Computed values

## alpha-quartz SiO2 (P3221), P on Si's site next to interstitial O, charge +1, C1 symmetry
RPBE at r2SCAN's lattice results
interatomic distance d_P–O from the defect P, averaged over 4 adjacent O atoms: 1.555 angstrom
O-O bond distance at the defect site: 1.484 angstrom